interstitial H near the interface of orthorhombic HfO2(100) on amorphous Al2O3, 0.2 Å into the amorphous Al2O3 from interface 1, bonded to 1 O at charge +1, bonded to 2 Al at charge -1 | DFT-HSE06 (remark: one site in one model; its depth differs with its charge; this method missed its lab check) | trap energy above the o-HfO<sub>2</sub> valence band maximum, +1/-1 transition 4.02 eV | thermodynamic (+1/-1) charge-state transition level below the CB minimum of orthorhombic-phase HfO<sub>2</sub> 2.01 eV | trap energy E<sub>T</sub> − E<sub>V</sub> for the +1/-1 transition, with respect to the a-Al<sub>2</sub>O<sub>3</sub> valence band 3.68 eV | thermodynamic transition level (+1/-1), energy below the conduction band minimum of amorphous Al<sub>2</sub>O<sub>3</sub> 1.76 eV
non-crystalline In–Ga–Zn oxide with [In]:[Ga]:[Zn] = 1:4:1, Ga atom (bonded to 4 O at 1.82 to 1.88 Å) (the higher in coupling of 2 such), defect-free, melt-quenched sample 7 | LAK on r²SCAN geometries (remark: such values missed their lab check; a learned potential made the glass) | nuclear quadrupole coupling constant C_Q of ⁷¹Ga 17.5 MHz
α-GaN, P-for-N substitution paired with a Be-for-Ga substitution, charge 0, spin 1/2, about Cs symmetry, nucleus: Ga with 3 N at 1.92 to 1.93 Å and 1 P at 2.25 Å, 2.25 Å from the atom with the most spin | DD-PBE0 on HSE06 geometries | C<sub>Q</sub>(⁶⁹Ga) 10.2 MHz | site spin magnetisation (Voronoi-cell integration) 0.011 electrons
Cu in Fm-3m, ordered alloy with Au substituting for 1 of 16 Cu atoms, charge-neutral Cu<sub>15</sub>Au supercell (Im-3m) | DFT-r2SCAN | average lattice parameter a referred to the host unit cell 3.617 Å
V_In near the HfO<sub>2</sub>/In-terminated InAs(001) interface, 3.5 Å into the InAs from interface 2, the lower cation-terminated (001) face of InAs against HfO2, at a site bonded to 4 As | DFT-HSE06 (remark: one site in one model; a nearby site is lower; a lower state of another sort isn't counted; not converged with the cell's size; this method missed its lab check) | effective correlation energy U_eff at charge state -2 -0.46 eV
SrTiO<sub>3</sub> in the amorphous state, reaction Sr-O + HF → Sr-F + H-O of one molecule with one Sr-O bond, for cleavage of one typical Sr–O bond of length 2.59 Å, Sr center bound to 7 O, departing O bound to 1 Ti and 3 Sr, angles at O of 106°, 110° and 118° to the bond | PBE0-D3(BJ) on r²SCAN+rVV10 geometries (remark: the same calculation in r2SCAN+rVV10 missed its lab check on reaction energies; a learned potential made the glass; other bonds change too; the search is unsure in glasses with a metal; the molecule falls apart with no barrier; the attacked bond doesn't fully break) | ΔE<sub>r</sub> with respect to the isolated gas molecule and the empty glass host (exothermic if < 0) -0.71 eV
amorphous HfO2 with 6.7 F per nm², surface Hf atom (bonded to 3 O and 4 F, and to N of the adsorbate; 2.6 Å below the adsorbate-free surface's top heavy atom) beside intact adsorbed SiMe3(NHSiMe3), coverage 0.84 per nm² | r²SCAN ΔSCF on r²SCAN+rVV10 geometries (remark: its lab check passed, but had no case like this; one small patch, and a learned potential made the glass; the surface is metastable, as it has a lower form; less sure for a transition metal in a compound) | Hf 4f7/2 binding energy shift relative to the substrate peak 0.73 eV | initial-state Hf 4f7/2 chemical shift referenced to the substrate signal 0.66 eV | final-state contribution to the Hf 4f7/2 core-level shift relative to the substrate peak 0.07 eV
TiF<sub>4</sub>* + SiCl<sub>3</sub>* → TiF<sub>3</sub>* + SiCl<sub>3</sub>F* over Si/Ti-terminated C54 TiSi<sub>2</sub>(131), with the axes ordered a < b < c | harmonic transition-state theory on optB88-vdW//rev-vdW-DF2 (remark: the same calculation in rev-vdW-DF2 missed its lab check on barriers; further bonds break past the saddle) | log10(k<sub>f</sub>/s⁻¹) at 200 °C, per site at unit coverages -1.7 | log10(k<sub>f</sub>/s⁻¹) at 300 °C, per site at unit coverages 0.8 | log10(k<sub>f</sub>/s⁻¹) at 400 °C, per site at unit coverages 2.5 | log10 of the reverse reaction rate per site in s⁻¹ at unit coverages and 300 °C 11.2
In<sub>2</sub>O<sub>3</sub> in the amorphous state, O atom (bonded to 4 In at 2.07 to 2.41 Å), defect-free, melt-quenched sample 7 | r²SCAN with semicore states (remark: such values missed their lab check; a learned potential made the glass) | C_Q(¹⁷O) -3.06 MHz
alpha-Al2O3 in R-3c, interstitial Pt, net spin 1 μB at charge -1 and 0 μB at charge -2, in a metastable form at charge -1 | HISS (remark: one charge is never the lowest (negative U); one vibration describes it poorly; such barriers missed their lab check, and real ones can be far lower) | height of the crossing point above the initial-state minimum in the configuration coordinate diagram, electron capture at q = -1 0.71 eV | Marcus activation energy for electron capture by the defect in charge state -1 0.46 eV | Marcus-theory energy barrier to hole capture, initial charge -2 0.88 eV
amorphous Ga-Zn oxide (Ga:Zn = 2:1), O atom (of a hydroxyl; neighbours Ga at 2.03 Å (which has 5 O), Ga at 2.04 Å (5 O), Zn at 2.11 Å (4 O); H at 0.975 Å; 0.97 Å from the defect) at an O vacancy holding two H (charge +2; as one H on metal and a hydroxyl; the missing O was bonded to 2 Ga and 1 Zn; nearest metals Zn at 1.7 Å, Ga at 1.8 Å, Ga at 3.1 Å, Ga at 3.3 Å and Ga at 3.3 Å) | HSE06 ΔSCF on r²SCAN geometries (remark: a learned potential made the glass; includes a lasting rearrangement of the glass; without the cell's charged background, about 0.2 eV higher per unit of positive charge) | E<sub>B</sub>(O 1s) − ⟨E<sub>B</sub>(O 1s, defect-free film)⟩ 2.22 eV
reaction Ru(cymene)* + O* → Ru(cyclo[C(C(CH3)2)CHCHC(CH3)CHCH])* + OH* on Ru(0001), cymene: p-cymene | harmonic transition-state theory on RPBE//rev-vdW-DF2 (remark: an adsorbate's ring lies on the surface, and has nearly left its metal; the barrier may be too low, as DFT didn't follow the whole path) | log10 of the reverse reaction rate per site in s⁻¹ at unit coverages and 300 °C 12.9
N-doped InP (F-43m, 3.1×10²⁰ cm⁻³, 1.56% of P sites substituted), periodic dopant array, charge state q = 0, cell fixed to the undoped r2SCAN+rVV10 lattice, no SOC | TASK on r²SCAN geometries (remark: not checked against measurements) | ΔE<sub>VBM</sub> (doped minus undoped, host cores aligned) -0.013 eV | fraction of spectral weight preserved at the valence band edge 98 % | N character at the top of the valence band 0.6 % | host-core-aligned shift of the conduction band minimum (CBM) with doping -0.411 eV | remaining spectral weight at the bottom of the conduction band 51 % | N character of the CBM 6.2 %
beta-Ga<sub>2</sub>O<sub>3</sub> in C2/m, O self-interstitial paired with a Sn-for-Ga substitution, charge 0, spin 1/2, on the Ga site with 6 O at a mean 2.00 Å, about C1 symmetry, nucleus: Ga with 5 O at 1.86 to 2.01 Å, 2.01 Å from the atom with the most spin | PBEsol on HSE06 geometries (remark: this charge is never the stable one) | C<sub>Q</sub>(⁶⁹Ga) 19.3 MHz | site spin magnetisation (Voronoi-cell integration) -0.007 electrons
gaseous MoCl(CO), name: carbonylchloromolybdenum | binary-encounter-Bethe (BEB) theory on G0W0 levels//ωB97X-D3(BJ) (remark: not checked against measurements) | ionization rate constant K<sub>iz</sub> for Maxwellian electrons at T<sub>e</sub> = 2 eV 6.2e-16 m³/s | ionization rate constant K<sub>iz</sub> for Maxwellian electrons at T<sub>e</sub> = 3 eV 4.2e-15 m³/s | ionization rate constant K<sub>iz</sub> for Maxwellian electrons at T<sub>e</sub> = 5 eV 2.3e-14 m³/s | ionization rate constant K<sub>iz</sub> for Maxwellian electrons at T<sub>e</sub> = 10 eV 1e-13 m³/s
initially clean, unterminated 4H-SiC(11-20) after adsorbing 7.5 nm⁻² of F, cell area 1.07 nm² | RPBE//r²SCAN+rVV10 (remark: r2SCAN+rVV10 missed its lab check on level shifts) | vacuum level offset between the modified and unmodified surfaces (modified minus unmodified), referenced to the bulk-like region of the slab 1.17 eV
one added water molecule (whole or as two hydroxyls) in amorphous In-Ga-Zn oxide (In:Ga:Zn = 2:1:2), mean over sites beside voids, Fermi level at the conduction band minimum, against water vapour | HSE06 (relaxed in HSE06) (remark: a learned potential made the glass; not checked against measurements, and a related check on crystals missed; without dispersion) | formation enthalpy, charge 0, dissociated into two hydroxyls -0.75 eV
gas-phase conversion of RhF<sub>6</sub> to Rh(HCOO)F<sub>5</sub> via protonolysis by HCOOH with release of HF | ωB97M-V//ωB97X-D3(BJ) (remark: this method missed its lab check on transition metals' reaction enthalpies; a species has a lower, rearranged form) | molar reaction enthalpy Δ<sub>r</sub>H at T = 298 K -89.4 kJ/mol | molar Gibbs energy change on reaction at 100 °C and a pressure of 1 bar -88.0 kJ/mol | molar Gibbs energy change on reaction at 200 °C and a pressure of 1 bar -87.6 kJ/mol | molar Gibbs energy change on reaction at 300 °C and a pressure of 1 bar -87.5 kJ/mol | molar Gibbs energy change on reaction at 400 °C and a pressure of 1 bar -87.4 kJ/mol
(0001) surface of β-Si<sub>3</sub>N<sub>4</sub> bearing 6.0 NH<sub>2</sub> and 6.0 NH per square nanometer, band of the antisymmetric Si-N stretch of NH2 bonded to two Si (mixed with the bend of NH bonded to two Si; 2 modes per cell) at the reacting site after the step N-MoF5* + NH3 → N-MoF4(NH2)* + HF (earlier: MoF6 binds at N-H and loses F as HF; one surface proton had also moved), simulation cell of 1.5 nm² | DFT-PBEsol (remark: such values missed their lab check in r2SCAN+rVV10; the product may have lower forms; less sure, as it couples to atoms that were held) | intensity-weighted mean harmonic frequency 735 1/cm
a bilayer of boron phosphide on WSSe (Se-W-S from the bottom) in AbA Ba stacking, sites lettered from the bottom, anions in capitals, strained to a common lattice | DFT (LDA) (remark: not checked against measurements) | valence band maximum with respect to the top-surface vacuum level -5.354 eV | CB edge position vs. top vacuum level -4.496 eV
PtAl2 in Fm-3m, interstitial F, most stable site, F next to 2 Al, host Pt displaced off the lattice sites | DFT-r2SCAN (remark: rough, from a coarse k-mesh) | relaxation volume 11.5 Å3
bilayer of α-In2Se3-type Ga2Te3 (fourfold side down) on α-In2Se3-type Ga2Te3 (fourfold side up) sliding from AcBbA BaAcB to AcBbA CbBaC stacking, stacking written from the bottom layer up, anion sites capitalized | DFT (LDA) (remark: not checked against measurements; rough, as the gap is nearly or fully closed; a layer's own planes slip at some shifts, so it may keep its form only by symmetry; the LDA lacks long-range dispersion) | interlayer binding energy (in AcBbA CbBaC stacking) 11.20 meV/Å²
amorphous GaZnO_x (Ga/Zn = 1/1), O atom (bonded to 2 Ga and 1 Zn at 1.85 to 1.97 Å), defect-free, melt-quenched sample 6 | LAK on r²SCAN geometries (remark: such values missed their lab check; a learned potential made the glass) | C_Q(¹⁷O) 4.16 MHz
amorphous SiO<sub>2</sub> with a surface OH concentration of 4.1 per nm², reaction O-H* + O-NbF4* → (O)2NbF3* + HF (later ligand exchange; following O-H* + NbF5 → O-NbF4* + HF; the grafted Nb is bonded to one O and one OH of the surface), surface supercell of 1.45 nm² | r²SCAN+rVV10 (remark: one patch of a glass that a learned potential made) | ΔE<sub>ZPE</sub> of the reaction, with the products at infinite separation -0.11 eV
cubic Y<sub>2</sub>O<sub>3</sub>, Si-for-Y substitution paired with a N-for-O substitution, q = 0, point group C1 | PBEsol at r²SCAN's lattice | nitrogen–silicon bond distance in the defect center 1.752 Å | mean Si–O distance (defect Si to 3 O neighbours) 1.739 Å
non-crystalline In–Ga–Zn oxide with [In]:[Ga]:[Zn] = 1:1:2, O atom (bonded to 2 In, 1 Ga and 1 Zn; 2.63 Å from the defect) at an O vacancy holding two H (charge +2; as one H on metal and a hydroxyl; the missing O was bonded to 1 In, 1 Ga and 2 Zn; nearest metals Zn at 2.0 Å, Zn at 2.0 Å, In at 2.2 Å, Ga at 2.4 Å and Zn at 3.4 Å) | LAK on r²SCAN geometries (remark: such values missed their lab check; a learned potential made the glass) | C_Q(¹⁷O) 1.93 MHz
BiSbTe<sub>3</sub> in P2/m, B interstitial, alloy with ordered site occupancies, growth conditions best suited to forming the defect, μ_B − μ_B(elemental) = 0 eV | r²SCAN+rVV10 with HSE06 band edges (remark: an unsure finite-size correction; a lower state may be missing; not checked against measurements) | E<sub>f</sub>(q = +3, E<sub>F</sub> = E<sub>VBM</sub>) 1.35 eV | E<sub>f</sub>(q = +2, E<sub>F</sub> = E<sub>VBM</sub>) 1.64 eV | E<sub>f</sub>(q = +1, E<sub>F</sub> = E<sub>VBM</sub>) 1.86 eV | E<sub>f</sub>(q = -1, E<sub>F</sub> = E<sub>VBM</sub>) 3.34 eV | defect formation energy at mid-gap 2.17 eV
gaseous Ti(C12H28N2Si2)2 (C12H28N2Si2 has SMILES C[Si](C)(C)[N-]C1CCCCC1[N-][Si](C)(C)C), from the crystal with space group P31, 3 formula units per primitive cell, hypothetical packing copied from the Zr analogue | r²SCAN on an unrelaxed geometry taken from a crystal | ΔE(S = 0 → S = 1) 187 kJ/mol
the reaction Rh(acac)3* → Rh(CH3C(O)CHC(CH2)O)(acac)2* + H* on Rh(111) precovered with 3.2 C2H5 per nm², 1.57 nm² cell, acac: acetylacetonate | RPBE//rev-vdW-DF2 (remark: any barrier to entering the layer is left out) | transition-state energy referenced to the vapour-phase reactant 4.24 eV
individual Co adatom on a bare (-111)-oriented monoclinic ZrO<sub>2</sub> substrate, non-reacted adsorption configuration | r²SCAN+rVV10 (remark: this method missed its lab check; rests on an intact structure that is metastable against reacting with the surface) | E<sub>bind</sub> vs. free atom (> 0 if bound) 2.06 eV
diamond cubic Si in Fd-3m, Ga on a lattice site paired with Au on a lattice site, net spin moment: 1 μB for charge +1, 2 μB for charge 0 | DFT-r2SCAN (remark: the spin is unsure; such barriers missed their lab check, and real ones can be far lower) | Marcus-theory energy barrier to hole capture, initial charge 0 0.03 eV
the gas-phase dissociative ionization e⁻ + LaCl3(thf) → LaCl2(thf) + Cl⁺ + 2 e⁻, thf: tetrahydrofuran | ωB97M-V//ωB97X-D3(BJ) (remark: not checked against measurements) | E<sub>th</sub> (thermochemical, 0 K) 18.69 eV